Computed values

Calculations on wurtzite-type Al0.75Sc0.25N with gallium substituted on 33.3% of the cation sites (unstressed, disorder represented by a single Al20Ga16Sc12N48 quasirandom cell) with r²SCAN+rVV10 yield an effective coordination number (ECN) of Al of 4.0, an average bond length of Al of 1.901 Å, an effective coordination number (ECN) of Ga of 4.0, an average bond length of Ga of 1.956 Å, an effective coordination number (ECN) of Sc of 4.0 and an average bond length of Sc of 2.074 Å.

With DFT (r2SCAN), we obtain for Cl_i in a-InGaZnO4 (for E_F at the CB minimum and ½Cl2 as the reservoir, at the position where Cl settles at charge -1 as chloride, with bond distances to Zn of 2.48, 2.55 and 2.57 Å) (remark: a learned potential made the glass; not checked against measurements; one site in one model) an E_form, charge state -1 of -0.49 eV.

With ωB97M-V/C-PCM//B3LYP-D4, we obtain for the aqueous wet-etch step in which water, with help from HF, breaks the Si-O bond of the low-k OSG model Si(CH3)(OH)2-OSiH3 (with 3 extra water molecules treated explicitly, 1 mol L⁻¹ etchant, direct pathway involving no adduct) (remark: this method missed its lab check) a ΔG_RC relative to isolated reactants (T = 25 °C) of 24.1 kJ/mol, an activation free energy with respect to the isolated reactants at 25 °C (Si–O scission with new Si–O bond formation and 5 H transfers) of 103.5 kJ/mol and a Gibbs free energy of the product complex relative to the separated reactants at 25 °C of 49.9 kJ/mol.

With harmonic transition-state theory on optB88-vdW//rev-vdW-DF2, we obtain for the reaction cyclo[C(CH2CH3)(SiCl)CHCHCHCH]* → (EtCp)* + SiCl* on Ni/Si-terminated NiSi(010) (axes b < a < c) (remark: the same calculation in rev-vdW-DF2 missed its lab check on barriers) a base-10 logarithm of the forward reaction rate constant in s⁻¹ at 200 °C of 5.6, a base-10 logarithm of the forward reaction rate constant in s⁻¹ at 300 °C of 6.9, a base-10 logarithm of the forward reaction rate constant in s⁻¹ at 400 °C of 7.8 and a lg(k_rev/s⁻¹) at 300 °C, site-normalised, unit coverages of 2.6.

With PBEsol ΔSCF on r²SCAN geometries, we obtain for the complex formed by a substitutional F impurity at the O site and a substitutional S impurity at the O site in monoclinic HfO2 (space group P2_1/c, no. 14) (charge +1, on the O site with 3 Hf at 2.04 to 2.14 Å, atom: Hf with 5 O at 2.07 to 2.16 Å, 1 F at 2.32 Å and 1 S at 2.38 Å, 2.3 Å from the defect) (remark: such values missed their lab check, which had only other elements; the frozen core may make Hf's shifts 10 to 20% too large) an E_B(Hf 4f) − E_B(Hf 4f, perfect crystal) of 0.16 eV.

Calculations on the gas-phase dissociative electron attachment e⁻ + AlHMeCl → AlHMe⁻ + Cl with ωB97M-V//ωB97X-D3(BJ) (remark: not checked against measurements) yield a thermochemical reaction threshold ΔE(0 K) of 4.33 eV.

With harmonic transition-state theory on r²SCAN+rVV10//rev-vdW-DF2, we obtain for the reaction N2H4* → 2 NH2* on Mo(110) precovered with 10.7 F per nm² (1.12 nm² cell) (remark: the same calculation in rev-vdW-DF2 missed its lab check on clean surfaces' barriers; the layer has a lower arrangement that the search missed) a base-10 logarithm of the forward reaction rate constant in s⁻¹ at 200 °C of 7.0, a base-10 logarithm of the forward reaction rate constant in s⁻¹ at 300 °C of 8.2, a base-10 logarithm of the forward reaction rate constant in s⁻¹ at 400 °C of 9.0 and a lg(k_rev/s⁻¹) at 300 °C, site-normalised, unit coverages of -14.0.

Calculations on W bicrystal (bcc) with O interstitial at its asymmetric Σ27 (1 -4 1)/(-11 -4 5) boundary, 35.4° (site ranked 1 of 88 by stability with a machine-learned interatomic potential (1 = most stable), 0.78 solute atoms/nm²) with DFT (PBEsol) (remark: not checked against measurements) yield a segregation energy relative to the most stable bulk W site (negative = bound) of -3.07 eV.

With PBE0-D3(BJ), we obtain for the gas-phase reaction Rh(EtCp)(C2H4)2 + NH3 → Rh(NH2)(C2H4)2 + EtCpH a magnitude of the imaginary vibrational frequency at the first-order saddle point of 409 cm-1, a TS N-H bond distance (cleaving bond) of 1.688 Å, a TS Rh-C bond distance (cleaving bond) of 3.391 Å, a C···H separation in the TS structure for the nascent bond of 1.182 Å and a Rh···N separation in the TS structure for the nascent bond of 2.027 Å.

Calculations on the gas-phase dissociative ionization e⁻ + FeCp(CO) → Fe(CO) + Cp⁺ + 2 e⁻ with B2GP-PLYP-D3(BJ)//ωB97X-D3(BJ) (remark: not checked against measurements; spin-contaminated; a ground state's spin is unsure) yield a thermochemical reaction threshold ΔE(0 K) of 11.82 eV.

With DFT (PBEsol), we obtain for Co substituting for Si at the coincidence interface of Si-terminated CoSi2(111) with Ti(0001) (one antisite atom per 0.86 nm², matched at 7:12 surface cells, rotated by 10.9°, Ti strained by -2.2% and -2.2%) (remark: the same calculation in r2SCAN missed its lab check; an idealized interface, with no sites tried inside the Ti; the partner has distorted; the interface was relaxed in a higher electronic state; the conductor would break within itself first) a Rice–Wang ΔW_sep per antisite atom, antisite on the Ti fracture surface (negative = embrittling) of 0.56 eV.

Calculations on the gas-phase dissociation BH3(OMe2) → BH3 + Me2O with CCSD(T)//ωB97X-D3(BJ) (remark: not checked against measurements) yield a bond dissociation energy (BDE) at 0 K of 0.79 eV.

Calculations on free-standing GaS monolayer with Sb at the Ga site with r²SCAN+rVV10+SOC (remark: such values missed their lab check) yield a (0/-) level relative to the valence band maximum of 2.27 eV, a (0/-) level's depth below the conduction band minimum of 0.53 eV, a Fermi-level position of the 0/-1 charge-state transition, with the vacuum level as zero of -4.22 eV, a (-/2-) level relative to the valence band maximum of 3.13 eV, a (-/2-) level's depth below the conduction band minimum of -0.33 eV and a Fermi-level position of the -1/-2 charge-state transition, with the vacuum level as zero of -3.36 eV.

With HSE06 on r²SCAN geometries, we obtain for InP (F-43m) with C replacing 3.7% of the P atoms (7.3×10²⁰ cm⁻³) (periodically repeated neutral impurity, at the pure host's r2SCAN+rVV10 lattice constants, SOC not included) (remark: not checked against measurements) a penetration of the Fermi level into the valence band of the impurity-free host with as many holes in a uniform negative background of 0.211 eV.

Calculations on gaseous Lu(OH)3 (name: trihydroxolutetium) with binary-encounter-Bethe (BEB) theory on Hartree-Fock orbitals with an ωB97M-V threshold (remark: not checked against measurements; Hartree-Fock's electronic state may differ from DFT's) yield a total EI cross section (12 eV) of 0.116 Å², a total EI cross section (15 eV) of 1.01 Å², a total EI cross section (20 eV) of 2.77 Å², a total EI cross section (30 eV) of 5.44 Å², a total EI cross section (50 eV) of 8.09 Å² and a total EI cross section (70 eV) of 9.10 Å².

Calculations on the reaction Sn* + 4 F* + PMe3(g) → Sn vacancy + SnF4(PMe3)(g) at a top Sn atom (originally bonded to 6 F) on SnF4(001) (1.65 nm² cell) with RPBE//r²SCAN+rVV10 (remark: not checked against measurements) yield an energy change of the overall reaction per etched atom of 0.39 eV.

With DFT (r2SCAN), we obtain for hcp-Ru STGB (10-12)[1-210] with O solute (replacing Ru at the most compressed boundary site, coverage of one solute atom per 0.69 nm²) (remark: this method missed its lab check) a ΔE_seg from a bulk Ru interstitial site (negative = attractive) of -0.80 eV.

With DFT (r2SCAN), we obtain for an N vacancy in a stack of monoclinic HfO2(001) between TaN(001) electrodes (4.2 Å inside the electrode from interface 1, at a site bonded to 6 Ta, 7.5×10¹³ per cm²) (remark: one site in one model; not checked against measurements) a defect formation energy at the electrode Fermi level, referenced to N2 molecules of 1.55 eV.

Calculations on layered hexagonal (held flat) AlN with Zn on 16.7% of the cation sites and Zr on 16.7% of the cation sites (stress-free, one quasi-random Al32Zn8Zr8N48 cell) with r²SCAN+rVV10 yield an effective coordination number (ECN) of N of 4.3 and an average bond length of N of 1.992 Å.

Calculations on a pair of neutral Cr and Ba atoms in vacuum (lowest-lying state found, measured from the free-atom dissociation limit) with scalar-relativistic MP2 (remark: not checked against measurements; less sure, as one determinant describes the pair poorly) yield an interaction energy ΔE_int at 1.8 Å of 5.487 eV.

With hybrid DFT (HSE06), we obtain for interstitial Mo in ferroelectric LiNbO3 (space group R3c) (remark: a lower state may be missing; less sure for a partly filled d or f shell; the host's gap is unsure; the guest may have taken a host atom's site; this method missed its lab check) a (4+/3+) level relative to the valence band maximum of 3.16 eV, a (4+/3+) level's depth below the conduction band minimum of 2.07 eV, a (3+/2+) level relative to the valence band maximum of 4.09 eV and a (3+/2+) level's depth below the conduction band minimum of 1.14 eV.

Calculations on the removal of one surface atom as ZnF2(g) on initially bare (10-10) surface of wurtzite ZnO, with 8.9 nm⁻² O each replaced by 2 F (1.34 nm² supercell) with HSE06//r²SCAN+rVV10 (remark: not checked against measurements; an upper bound) yield a lowest-energy removal cost among the sites examined, any ligands taken off the surface of 3.04 eV.

With DD-PBE0 on HSE06 geometries, we obtain for a substitutional Se atom in Si-I (charge +1, spin 1/2, about Td symmetry, nucleus: Si with 4 Si at 2.34 to 2.36 Å, 2.34 Å from the atom with the most spin, mean of 12 alike) (remark: the isotropic part lacks core polarization) a ²⁹Si isotropic hyperfine coupling constant of 4.49 MHz and an anisotropic ²⁹Si hyperfine constant b (A∥ = a + 2b) of 0.20 MHz.

Calculations on C14 ReBe2 with DFT (r2SCAN) (remark: not checked against measurements) yield a ballistic conductance per unit area across the (0001) plane of 0.880 ×10¹⁵ S/m², a ballistic conductance per unit area across the (10-10) plane of 0.705 ×10¹⁵ S/m², a ballistic conductance per unit area across the (11-20) plane of 0.705 ×10¹⁵ S/m², a ballistic conductance per unit area across the (10-11) plane of 0.765 ×10¹⁵ S/m² and an orientation-averaged ballistic conductance per unit area of 0.785 ×10¹⁵ S/m².